First-principles data

Task: estimate the HSE06 ΔSCF on r²SCAN geometries result for a vacancy of In next to interstitial H in CuAu-I ordered InGaAs2 (P-4m2) (In and Ga in alternate (001) planes (the real alloy is mostly random), charge -2, atom: As with 2 Ga at 2.44 to 2.45 Å and 1 In at 2.61 Å, 2.3 Å from the defect) (remark: such values missed their lab check; one k-point can split like atoms by about 0.3 eV).
Answer: As 3d core-level shift (CLS) referenced to the ideal bulk crystal -0.95 eV

Q: What does PBEsol ΔSCF on r²SCAN geometries give for the point defect Si_As in zinc-blende gallium(III) arsenide (charge -1, atom: As with 4 Ga at 2.44 to 2.47 Å, 4.0 Å from the defect) (remark: such values missed their lab check; one k-point can split like atoms by about 0.3 eV)?
A: The As 3d core-level shift (CLS) referenced to the ideal bulk crystal is -0.26 eV.